[DFT-r2SCAN] zinc sulfide in P6_222, no. 180, temperature: 600, doping: 20: Fermi surface complexity factor at 600 K for an electron concentration of 10²⁰ cm⁻³ = 1.2, n-type power factor anisotropy at 600 K (best-axis peak over worst-axis value at the same doping) = 2.6, p-type Fermi surface complexity factor Nv*K* at 10²⁰ cm⁻³ and 600 K = 3.0, p-type power factor anisotropy at 600 K (best-axis peak over worst-axis value at the same doping) = 4.7